DFT results

r2SCAN meta-GGA predicts that HfTiAg (I4mm) has a bulk modulus of 122 GPa.